DFT results

formula  symmetry  method  abs(C_Q) for Eu [MHz]  position of the highest-frequency peak in the europium NQR spectrum [MHz]
NaEuAg2In4  Amm2  r²SCAN  155  46.4